La3RhPd2In3 (No. 189) | r2SCAN meta-GGA | PDOS(EF) of lanthanum 5d orbitals per eV per atom of La: 0.83 | PDOS(EF) of lanthanum 4f orbitals per eV per atom of La: 0.12 | PDOS(EF) of rhodium 4d orbitals per eV per atom of Rh: 0.48 | PDOS(EF) of palladium 4d orbitals per eV per atom of Pd: 0.13 | PDOS(EF) of indium 5s orbitals per eV per atom of In: 0.033 | PDOS(EF) of indium 5p orbitals per eV per atom of In: 0.66
AgNi2AuO4 (No. 187) | r2SCAN+U | PDOS(EF) of silver 4d orbitals per eV per atom of Ag: 0.18 | PDOS(EF) of nickel 3d orbitals per eV per atom of Ni: 0.38 | PDOS(EF) of gold 5d orbitals per eV per atom of Au: 0.46 | PDOS(EF) of oxygen 2p orbitals per eV per atom of O: 0.46
LiCaSnN (No. 107) | r2SCAN meta-GGA | PDOS(EF) of calcium 3d orbitals per eV per atom of Ca: 0.14 | PDOS(EF) of tin 5s orbitals per eV per atom of Sn: 0.041 | PDOS(EF) of tin 5p orbitals per eV per atom of Sn: 0.41 | PDOS(EF) of nitrogen 2p orbitals per eV per atom of N: 0.17
Hf2Pt2In (P4/mbm) | r2SCAN meta-GGA | PDOS(EF) of hafnium 5d orbitals per eV per atom of Hf: 0.53 | PDOS(EF) of platinum 5d orbitals per eV per atom of Pt: 0.16 | PDOS(EF) of indium 5s orbitals per eV per atom of In: 0.026 | PDOS(EF) of indium 5p orbitals per eV per atom of In: 0.24
Mo3Te4 (No. 148) | r2SCAN meta-GGA | PDOS(EF) of molybdenum 4d orbitals per eV per atom of Mo: 0.37 | PDOS(EF) of tellurium 5s orbitals per eV per atom of Te: 0.008 | PDOS(EF) of tellurium 5p orbitals per eV per atom of Te: 0.24
Cu6Au (No. 166) | r2SCAN meta-GGA | PDOS(EF) of copper 3d orbitals per eV per atom of Cu: 0.10 | PDOS(EF) of gold 5d orbitals per eV per atom of Au: 0.088
Mg2NiGe (No. 194) | r2SCAN meta-GGA | PDOS(EF) of nickel 3d orbitals per eV per atom of Ni: 0.45 | PDOS(EF) of germanium 4s orbitals per eV per atom of Ge: 0.025 | PDOS(EF) of germanium 4p orbitals per eV per atom of Ge: 0.49
TiV2Ir5 (No. 55) | r2SCAN meta-GGA | PDOS(EF) of titanium 3d orbitals per eV per atom of Ti: 0.86 | PDOS(EF) of vanadium 3d orbitals per eV per atom of V: 1.10 | PDOS(EF) of iridium 5d orbitals per eV per atom of Ir: 0.39
V4GeC2Sb (P-6m2) | r2SCAN meta-GGA | PDOS(EF) of vanadium 3d orbitals per eV per atom of V: 0.75 | PDOS(EF) of germanium 4s orbitals per eV per atom of Ge: 0.017 | PDOS(EF) of germanium 4p orbitals per eV per atom of Ge: 0.19 | PDOS(EF) of carbon 2p orbitals per eV per atom of C: 0.058 | PDOS(EF) of antimony 5s orbitals per eV per atom of Sb: 0.031 | PDOS(EF) of antimony 5p orbitals per eV per atom of Sb: 0.20
PtAuBi (No. 216) | r2SCAN meta-GGA | PDOS(EF) of platinum 5d orbitals per eV per atom of Pt: 0.30 | PDOS(EF) of gold 5d orbitals per eV per atom of Au: 0.12 | PDOS(EF) of bismuth 6s orbitals per eV per atom of Bi: 0.029 | PDOS(EF) of bismuth 6p orbitals per eV per atom of Bi: 0.47
MgCo (No. 227) | r2SCAN meta-GGA | PDOS(EF) of cobalt 3d orbitals per eV per atom of Co: 1.09
LaNiCu (No. 187) | r2SCAN meta-GGA | PDOS(EF) of lanthanum 5d orbitals per eV per atom of La: 0.89 | PDOS(EF) of lanthanum 4f orbitals per eV per atom of La: 0.072 | PDOS(EF) of nickel 3d orbitals per eV per atom of Ni: 0.42 | PDOS(EF) of copper 3d orbitals per eV per atom of Cu: 0.093
MgCo6P4 (No. 187) | r2SCAN meta-GGA | PDOS(EF) of cobalt 3d orbitals per eV per atom of Co: 0.55 | PDOS(EF) of phosphorus 3p orbitals per eV per atom of P: 0.18
ZrIn5 (No. 123) | r2SCAN meta-GGA | PDOS(EF) of zirconium 4d orbitals per eV per atom of Zr: 0.94 | PDOS(EF) of indium 5s orbitals per eV per atom of In: 0.11 | PDOS(EF) of indium 5p orbitals per eV per atom of In: 0.27
MnScSn2Te5 (No. 36) | r2SCAN+rVV10 | PDOS(EF) of manganese 3d orbitals per eV per atom of Mn: 0.18 | PDOS(EF) of scandium 3d orbitals per eV per atom of Sc: 0.13 | PDOS(EF) of tin 5s orbitals per eV per atom of Sn: 0.13 | PDOS(EF) of tin 5p orbitals per eV per atom of Sn: 0.11 | PDOS(EF) of tellurium 5s orbitals per eV per atom of Te: 0.004 | PDOS(EF) of tellurium 5p orbitals per eV per atom of Te: 0.36
Cs2Yb2AsP (No. 99) | r2SCAN+rVV10 | PDOS(EF) of ytterbium 5d orbitals per eV per atom of Yb: 0.007 | PDOS(EF) of ytterbium 4f orbitals per eV per atom of Yb: 1.02 | PDOS(EF) of arsenic 4s orbitals per eV per atom of As: 0.00 | PDOS(EF) of arsenic 4p orbitals per eV per atom of As: 0.006 | PDOS(EF) of phosphorus 3p orbitals per eV per atom of P: 0.006
FeRh6Ir (No. 123) | r2SCAN meta-GGA | PDOS(EF) of iron 3d orbitals per eV per atom of Fe: 0.40 | PDOS(EF) of rhodium 4d orbitals per eV per atom of Rh: 0.78 | PDOS(EF) of iridium 5d orbitals per eV per atom of Ir: 1.02
Y3Sc4 (No. 12) | r2SCAN meta-GGA | PDOS(EF) of yttrium 4d orbitals per eV per atom of Y: 0.90 | PDOS(EF) of scandium 3d orbitals per eV per atom of Sc: 0.94
Pd8AuSb2 (Cm) | r2SCAN meta-GGA | PDOS(EF) of palladium 4d orbitals per eV per atom of Pd: 0.35 | PDOS(EF) of gold 5d orbitals per eV per atom of Au: 0.16 | PDOS(EF) of antimony 5s orbitals per eV per atom of Sb: 0.080 | PDOS(EF) of antimony 5p orbitals per eV per atom of Sb: 0.50
Au7Zn2Ga2 (No. 44) | r2SCAN meta-GGA | PDOS(EF) of gold 5d orbitals per eV per atom of Au: 0.084 | PDOS(EF) of zinc 3d orbitals per eV per atom of Zn: 0.007 | PDOS(EF) of gallium 4s orbitals per eV per atom of Ga: 0.15 | PDOS(EF) of gallium 4p orbitals per eV per atom of Ga: 0.37
LaMg2GeSi (I4mm) | r2SCAN meta-GGA | PDOS(EF) of lanthanum 5d orbitals per eV per atom of La: 0.91 | PDOS(EF) of lanthanum 4f orbitals per eV per atom of La: 0.11 | PDOS(EF) of germanium 4s orbitals per eV per atom of Ge: 0.063 | PDOS(EF) of germanium 4p orbitals per eV per atom of Ge: 0.33 | PDOS(EF) of silicon 3p orbitals per eV per atom of Si: 0.34
LaAu2Ga3 (No. 12) | r2SCAN meta-GGA | PDOS(EF) of lanthanum 5d orbitals per eV per atom of La: 0.75 | PDOS(EF) of lanthanum 4f orbitals per eV per atom of La: 0.13 | PDOS(EF) of gold 5d orbitals per eV per atom of Au: 0.097 | PDOS(EF) of gallium 4s orbitals per eV per atom of Ga: 0.046 | PDOS(EF) of gallium 4p orbitals per eV per atom of Ga: 0.39
ScPSe3 (No. 148) | r2SCAN+rVV10 | PDOS(EF) of scandium 3d orbitals per eV per atom of Sc: 0.44 | PDOS(EF) of phosphorus 3p orbitals per eV per atom of P: 0.23 | PDOS(EF) of selenium 4p orbitals per eV per atom of Se: 0.30
YTa2B6 (No. 191) | r2SCAN meta-GGA | PDOS(EF) of yttrium 4d orbitals per eV per atom of Y: 0.21 | PDOS(EF) of tantalum 5d orbitals per eV per atom of Ta: 0.57 | PDOS(EF) of boron 2p orbitals per eV per atom of B: 0.078
La2FeGa10 (No. 139) | r2SCAN meta-GGA | PDOS(EF) of lanthanum 5d orbitals per eV per atom of La: 0.24 | PDOS(EF) of lanthanum 4f orbitals per eV per atom of La: 0.10 | PDOS(EF) of iron 3d orbitals per eV per atom of Fe: 0.48 | PDOS(EF) of gallium 4s orbitals per eV per atom of Ga: 0.054 | PDOS(EF) of gallium 4p orbitals per eV per atom of Ga: 0.13
BaCaSn3 (No. 64) | r2SCAN meta-GGA | PDOS(EF) of barium 5d orbitals per eV per atom of Ba: 0.13 | PDOS(EF) of calcium 3d orbitals per eV per atom of Ca: 0.11 | PDOS(EF) of tin 5s orbitals per eV per atom of Sn: 0.007 | PDOS(EF) of tin 5p orbitals per eV per atom of Sn: 0.11
Y2MgIn2 (No. 127) | r2SCAN meta-GGA | PDOS(EF) of yttrium 4d orbitals per eV per atom of Y: 0.90 | PDOS(EF) of indium 5s orbitals per eV per atom of In: 0.027 | PDOS(EF) of indium 5p orbitals per eV per atom of In: 0.51
Sr3InO (C2/c) | r2SCAN+rVV10 | PDOS(EF) of strontium 4d orbitals per eV per atom of Sr: 0.24 | PDOS(EF) of indium 5s orbitals per eV per atom of In: 0.017 | PDOS(EF) of indium 5p orbitals per eV per atom of In: 0.85 | PDOS(EF) of oxygen 2p orbitals per eV per atom of O: 0.019
SrRhZn3 (C2/m) | r2SCAN meta-GGA | PDOS(EF) of strontium 4d orbitals per eV per atom of Sr: 0.46 | PDOS(EF) of rhodium 4d orbitals per eV per atom of Rh: 0.49 | PDOS(EF) of zinc 3d orbitals per eV per atom of Zn: 0.010
La6Ge2AsSe3 (No. 12) | r2SCAN+rVV10 | PDOS(EF) of selenium 4p orbitals per eV per atom of Se: 0.038
Ba9Mg4N (I4/m) | r2SCAN meta-GGA | PDOS(EF) of barium 5d orbitals per eV per atom of Ba: 0.82 | PDOS(EF) of nitrogen 2p orbitals per eV per atom of N: 0.10
Y5AuIn4 (No. 123) | r2SCAN meta-GGA | PDOS(EF) of yttrium 4d orbitals per eV per atom of Y: 0.82 | PDOS(EF) of gold 5d orbitals per eV per atom of Au: 0.13 | PDOS(EF) of indium 5s orbitals per eV per atom of In: 0.041 | PDOS(EF) of indium 5p orbitals per eV per atom of In: 0.28